Calculated properties

HSE06 on r²SCAN+rVV10 geometries gives rock salt Al0.75Sc0.25N with As on 4.17% of the anion sites (stress-free, one quasi-random Al36Sc12N46As2 cell) (remark: the same calculation in r2SCAN+rVV10 missed its lab check) an energy difference from the wurtzite phase, E − E_wurtzite of 273.0 meV per formula unit.
DFT (r2SCAN) gives an O atom (bonded to 1 In and 2 Ga at 1.83 to 2.49 Å) in amorphous In-Ga oxide (In:Ga = 3:1) (defect-free, quenched sample 7) (remark: such values missed their lab check; a learned potential made the glass) a ¹⁷O quadrupolar coupling constant C_Q of 5.54 MHz and an electric field gradient asymmetry parameter of 0.78.
DFT (LDA) gives a monolayer of NbOI2-structured TaOFCl with its F above and its Cl below (in a form with no polar shift, on the polar form's lattice) (remark: not checked against measurements; it has no polar well) a total energy with respect to the polar structure of 0.0 meV per 8-atom cell.
RPBE//rev-vdW-DF2 predicts that the reaction AlH3(N(CH3)3)* → AlH2(N(CH3)3)* + H* on Al/Rh-terminated RhAl(110) precovered with 3.0 PF3 per nm² (1.01 nm² cell) has an energy barrier for the surface reaction from the adsorbed initial state of 0.07 eV, a transition-state energy referenced to the vapour-phase reactant of -1.65 eV and a coverage-induced shift of the transition-state energy from its clean-surface value, both relative to the gas phase of 0.52 eV.
hybrid DFT (HSE06) predicts that Co on Ga's site in wurtzite GaN (space group P63mc) (charge +1, spin 5/2, about C3v symmetry, nucleus: Ga with 4 N at 1.93 to 1.99 Å, 3.19 Å from the atom with the most spin, mean of 3 alike) has an e²qQ/h for ⁶⁹Ga of 14.9 MHz, an asymmetry parameter η of 0.25, a Voronoi spin population of the atom of 0.010 electrons, a PAW-sphere s spin population of the atom of -0.001 electrons, a site-projected net spin of p character (PAW sphere) of 0.007 electrons and an atomic d spin population ρd (PAW sphere) of 0.006 electrons.
DFT (r2SCAN) gives the 18 non-hydroxyl O atoms (those within 4 Å of the defect) at an O vacancy holding two H (charge +2; as one H on metal and a hydroxyl; the missing O was bonded to 3 In; nearest metals In at 2.0 Å, In at 2.3 Å, In at 2.7 Å, Zn at 2.8 Å and In at 3.5 Å) in In-Zn-O in the amorphous phase (In:Zn at. ratio 5:1) (remark: not checked against measurements; a learned potential made the glass; without the cell's charged background, about 0.2 eV higher per unit of positive charge) a mean initial-state chemical shift in O 1s binding energy with respect to the same sites in the defect-free host of 0.18 eV.
hybrid DFT (HSE06) predicts that the As_Ge-V_Ge complex in Ge (germanium) (at the measured lattice, charge 0, spin 1/2, about Cs symmetry, nucleus: Ge with 3 Ge at 2.47 to 2.48 Å, with the most spin) (remark: probably depends on the cell's size; sensitive to the k-mesh; rough, as it's sensitive to the k-mesh; the isotropic part lacks core polarization) has a smallest-magnitude principal value of the ⁷³Ge hyperfine tensor of -160 MHz, an intermediate-magnitude principal value of the ⁷³Ge hyperfine tensor of -160 MHz and a ⁷³Ge A-tensor eigenvalue of largest magnitude of -204 MHz.
HSE06 on r²SCAN geometries gives an In atom (bonded to 5 O and 1 H; to 5 O without the defect; 2.24 Å from the defect) at an O vacancy holding one H (charge +1; as H on metal; the missing O was bonded to 2 In, 1 Ga and 1 Zn; nearest metals Ga at 1.8 Å, Zn at 2.1 Å, In at 2.2 Å, In at 2.5 Å and In at 3.4 Å) in a-InGaZnO (In:Ga:Zn = 3:2:1) (remark: such values missed their lab check, which had only other elements; a learned potential made the glass) a C_Q(¹¹⁵In) of -247 MHz.
r²SCAN on HSE06 geometries gives the point defect Pt_Zr in monoclinic zirconium(IV) oxide (charge +1, spin 1/2, about C1 symmetry) a total oxygen spin population of 0.69 electrons, a total platinum spin population of 0.33 electrons and a total zirconium spin population of -0.01 electrons.
DFT (r2SCAN) gives an added Sb atom in NiSi (space group Pnma) (having taken the site of one Si, which it pushed off) a partial charge on antimony from Bader analysis of 0.38 e, a local magnetic moment on Sb of 0 Bohr magnetons, a trace of the relaxation volume tensor of 29.8 Å3, a shortest antimony-nickel distance of 2.41 Å and a shortest antimony-silicon distance of 2.79 Å.
r²SCAN+rVV10 predicts that the reaction O-BBr2* + H2O → O-BBr(OH)* + HBr (co-reactant's ligand exchange; following O-H* + BBr3 → O-BBr2* + HBr; the grafted B is bonded to one O of the surface) on α-cristobalite SiO2(101) at a hydroxyl coverage of 4.9 nm⁻² (one OH per silanol Si) (1.63 nm² cell) (remark: this method missed its lab check on barriers) has an intrinsic activation energy (adsorbed state to transition state) of 0.43 eV, an energy of the activated complex with the isolated reactants taken as zero of -0.74 eV, a reverse energy barrier from the product state before desorption of 0.28 eV and an overall barrier height including desorption, max(Ej − Ei) over all states i and later states j of 0.56 eV.
HSE06 on r²SCAN geometries predicts that an O atom (neighbours Ga at 1.84 Å (which has 3 O), Ga at 1.94 Å (5 O), Zn at 2.12 Å (4 O); 2.99 Å from the defect) at an O vacancy (charge +1; the missing O was bonded to 3 Ga and 1 Zn; nearest metals Ga at 1.7 Å, Ga at 1.9 Å, Ga at 2.3 Å, Zn at 2.4 Å and Ga at 3.1 Å) in Ga-Zn-O in the amorphous phase (Ga:Zn at. ratio 1:2) (remark: a learned potential made the glass; this form is never the stable one in HSE06) has an integrated s spin density within the atom's PAW sphere of 0.003 electrons and a spin-up minus spin-down p occupancy of the atom's PAW sphere of 0.052 electrons.
hybrid DFT (HSE06) predicts that the Sr_Hf-Y_Hf complex in ferroelectric orthorhombic hafnium(IV) oxide (charge 0, spin 1/2, about C1 symmetry, nucleus: Hf with 7 O at 2.06 to 2.27 Å, 2.1 Å from the atom with the most spin) (remark: a lower, rearranged state exists; the electron may be partly the host's own; the isotropic part lacks core polarization) has a ¹⁷⁷Hf HFC principal value Aii (lowest in magnitude) of -18.6 MHz, a ¹⁷⁷Hf HFC principal value Aii (second largest in magnitude) of -18.9 MHz and a largest-magnitude principal value of the ¹⁷⁷Hf hyperfine tensor of -20.9 MHz.
r²SCAN on HSE06 geometries predicts that the point defect Be_C in 4H-carborundum (4H polytype, charge +1, spin 3/2, on the quasi-cubic site of C, about C3v symmetry, nucleus: Si with 3 C at 1.87 Å and 1 Be at 2.10 Å, 2.1 Å from the atom with the most spin, mean of 3 alike) (remark: this charge is never the stable one) has a Voronoi spin population of the atom of 0.205 electrons.
hybrid DFT (HSE06) predicts that the Mg_Si-H_i complex in beta-trisilicon tetranitride (net spin 1 μB at charge 0 and 0 μB at charge -1, in a metastable form at charge 0) has a ΔQ (0/-1) of 1.05 amu^½ Å and a largest single-atom relaxation between charge states 0 and -1 of 0.09 Å.
G0W0@ωB97X-D3(BJ)//ωB97X-D3(BJ) gives gaseous GeMe3(NMe2) (name: (dimethylamino)trimethylgermane) an EB of occupied level 1 (numbered from the HOMO, degenerate levels grouped) of 8.2 eV, an EB of occupied level 2 (numbered from the HOMO, degenerate levels grouped) of 10.6 eV, an EB of occupied level 3 (numbered from the HOMO, degenerate levels grouped) of 11.3 eV, an EB of occupied level 4 (numbered from the HOMO, degenerate levels grouped) of 12.8 eV, an EB of occupied level 5 (numbered from the HOMO, degenerate levels grouped) of 13.7 eV and an EB of occupied level 6 (numbered from the HOMO, degenerate levels grouped) of 13.9 eV.
ωB97M-V without VV10//ωB97X-D3(BJ) predicts that gaseous Sn(OH)(iPr-amd) (name: (N,N'-diisopropylacetamidinato)(hydroxo)tin) (remark: not checked against measurements) has an electronic contribution to the mean static polarizability of 24.0 Å3.
DFT (r2SCAN) gives a Zn atom (neighbours O at 1.97, 1.99 and 2.02 Å; H at 1.66 Å; nearest metal Zn at 3.02 Å; 1.66 Å from the defect) at an O vacancy holding one H (charge -1; as H on metal; the missing O was bonded to 2 In and 2 Zn; nearest metals In at 1.7 Å, Zn at 1.9 Å, In at 2.1 Å, Zn at 2.4 Å and Ga at 3.4 Å) in a-InGaZnO4 cooled at a rate of 3 × 10¹² K/s (remark: not checked against measurements; a learned potential made the glass; it may ionize in a larger cell; metals trap two of the electrons, and in HSE06 such forms are almost never as stable as charge +1; without the cell's charged background, about 0.2 eV higher per unit of positive charge; with the core hole its sign may differ) an initial-state chemical shift of the Zn 1s binding energy from its mean in the defect-free film of 0.50 eV and a Zn 1s binding energy shift in the initial-state approximation, relative to the same atom without the defect of 0.55 eV.
LC-ωPBE gives an As• defect bonded to one each of Al, Ga and In near the Al2O3/In0.5Ga0.5As(001) (As-terminated) interface (1.1 Å into the In0.5Ga0.5As from interface 1, the upper As-terminated (001) face of In0.5Ga0.5As against Al2O3, total charge 0, reaction: among the atoms of As• + NH3, a step that breaks As-As and N-H and forms As-H and As-N) (remark: one path at one site in one model; an end point may not be fully relaxed; not checked against measurements) an energy of the initial state with respect to the neutral dangling bond plus free NH3 of -0.55 eV and a FS energy referenced to the separated reactants, neutral dangling bond and gas-phase NH3 of 0.08 eV.
TASK gives H_i in the interfacial region of Al2O3 on Ge(001) (0.0 Å into the amorphous Al2O3 from interface 2, the lower (001) face of Ge against Al2O3, bonded to 1 O at charge +1, bonded to 1 Ge at charge -1) (remark: one site in one model; shallow levels aren't counted; its depth differs with its charge) a stable charge state at the Ge VBM of 1 e and a most stable charge state for a Fermi level at the Ge conduction-band edge of -1 e.
TASK gives O-site C with added H close to the a-HfO2/a-InGaZnO4 interface (6.7 Å into the amorphous InGaZnO4 from interface 1) (remark: one site in one model; the glass itself may hold the carrier; the passivant doesn't stay bonded at the defect; a nearby site is lower; a lower state of another sort isn't counted; includes a wider rearrangement of the stack; an unsure charge correction; the same calculation in HSE06 missed its lab check) an ε(+7/-1) − E_VBM, a-InGaZnO4 of 1.59 eV.
PBEsol (partly with r²SCAN force constants) + T-matrix and Boltzmann transport predicts that Cr on Sn's site in rutile SnO2 (space group P42/mnm) (neutral, 2 unpaired electrons, averaged over directions) (remark: the same calculation in r2SCAN missed its lab check; leaves out scattering by the defect's spin or reorientation; sensitive to a small gap between the defect's levels) has a lattice thermal conductivity κL (300 K, 1e17 defects/cm³) of 38.4 W/m-K, a lattice thermal conductivity at 300 K for a defect concentration of 1 × 10¹⁸ cm⁻³ of 38.3 W/m-K, a lattice thermal conductivity (LTC) with 1 × 10^19 defects/cm^3 at T = 300 K of 37.5 W/m-K, a lattice heat conductivity for 1 × 10²⁰ defects per cubic centimetre at 300 K of 32.0 W/m-K and a phononic thermal conductivity at 300 K with 1 × 10²¹ defects per cubic centimetre of 17.5 W/m-K.
ωB97M-V/C-PCM//B3LYP-D4 predicts that the Si-H bond of Si(OSiH3)(SiH3)2-H, a model cluster for native silicon oxide, oxidized by aqueous H2O2 with added HF (3 further explicit waters, etchant at 1 mol/L, its parts already together, multistep oxidation) (remark: this method missed its lab check) has a ΔG‡ at 25 °C (maximum rise in G from the reactants or any prior minimum) of 122.5 kJ mol⁻¹ and a log10 of the pseudo-first-order Eyring rate constant per bond in s⁻¹ at 25 °C and 1 mol/L preassociated etchant of -8.7.
TASK on r²SCAN geometries predicts that AlSb (F-43m) with Si on 1.56% of the Sb sites (2.7×10²⁰ cm⁻³) (periodic array of neutral dopants, at the undoped r2SCAN+rVV10 lattice, no spin-orbit coupling) (remark: not checked against measurements) has a depth of the Fermi level below the VBM of 0.113 eV and a conduction band minimum relative to the Fermi level of 2.170 eV.